| formula | method | result |
|---|---|---|
| cobalt(II) fluoride (100) (P42/mnm) deposited on silicon(110) (Fd-3m) | r2SCAN+rVV10 | work of separation 1.44 J m⁻²; smallest cross-interface atomic separation 1.70 Å; interfacial dipole energy -0.367 eV |
| CoGa(110) (Pm-3m) deposited on LaMg(110) (Pm-3m) | r2SCAN+rVV10 | work of separation 2.69 J m⁻²; smallest cross-interface atomic separation 2.54 Å; contact potential difference Φ(CoGa) − Φ(LaMg) 1.63 eV |